First-principles data

Calculations on a (100)-oriented F2 O1 Pb2 surface in P4_2/nmc (film 12.3 angstroms in thickness) with SevenNet-0 (machine-learned potential) yield a surface energy γ of 0.23 J m⁻².

With PBEsol, we obtain for a neutral Ge vacancy (V_Ge) (next to 3 Ge and 1 Sn) in Ge2 Si1 Sn1 in P3m1 (32-atom supercell, elemental reference states) (remark: doubtful) a ΔEf of 2.18 eV.

With PBEsol, we obtain for a (010)-oriented Al6 Co5 Cu1 surface in Cmmm (film 6.1 angstroms in thickness) a vacuum work function of 4.83 eV.

With HSE06, we obtain for Nd1 Te2 in P4/nmm a largest local magnetic moment (spin contribution) of 2.889 μ_B.

Calculations on substitutional Au on the Cu site (Au_Cu) in Ag1 Cu1 F6 in R-3 (1 in every 4 substituted) with SCAN+rVV10 yield a net μ_spin per cell of 2 μ_B and a largest local magnetic moment (spin contribution) of 1.046 μ_B.

With PET-OMAD-S (machine-learned potential), we obtain for a neutral Pd-on-S antisite in PdBiS in P213 (24-atom cell, from the pure elements) a ΔEf of 1.36 eV.

Calculations on the (11-20) surface of SrCoNi2 in R-3m (6.0 Å film) with mBEEF yield an electronic DOS in a window of about ±0.2 eV centered on the Fermi energy of 0.657 states/eV per atom, a spin polarization P close to the Fermi level of -36.27 % and a largest local magnetic moment (spin contribution) of 1.981 μ_B.

Calculations on a neutral Cu interstitial in TaWSe3Te in Imm2 (24-atom cell, from the pure elements) with HSE06 (remark: doubtful: it includes the strain energy of another functional's geometry) yield a ΔEf of -0.20 eV.

With r2SCAN+rVV10, we obtain for Mn1 O6 Pd2 in P-31m a formation energy per atom of -1.00 eV atom⁻¹.

With PBEsol+D3(BJ), we obtain for a (11-20)-oriented Cs1 La1 Te2 surface in R3m (film 9.3 angstroms in thickness) a CBM depth below vacuum of 2.36 eV.

With r2SCAN, we obtain for a neutral P-on-Ga antisite (P_Ga) (site 4 of 4) in Al2 Ga4 N5 P1 in Cm (36-atom supercell, elemental reference states) a ΔEf of 3.96 eV.

With vdW-DF3-opt2, we obtain for Cr1 Mn8 Ti6 V1 in I4/mmm a mean atomic volume of 12.4 Å³ per atom.

With r2SCAN+rVV10, we obtain for Ga substituting for Ge in α-cristobalite GeO2 in P41212 (1 in 8) (remark: doubtful: it includes the strain energy of another functional's geometry) a substitution energy of 2.35 eV.

Calculations on a neutral O vacancy (V_O) in Cu2 La1 O2 Te2 Y1 in P4mm (32-atom supercell, elemental reference states) with vdW-DF-cx (remark: doubtful: it includes the strain energy of another functional's geometry) yield a ΔEf of 6.53 eV.

With PBEsol, we obtain for a film with its surfaces parallel to the (001) planes of Cu1 Ni1 Te1 (thickness: approx. 12 Å, indexing: ordered cell, substitution: Mn for outermost Cu) a vacuum work function of 4.00 eV.

With r2SCAN+rVV10, we obtain for a neutral Se vacancy (next to 1 Hf and 2 Zr) in Hf3ZrS4Se4 in P2/m (24-atom cell, from the pure elements) (remark: doubtful: it includes the strain energy of another functional's geometry) a ΔEf of 3.79 eV.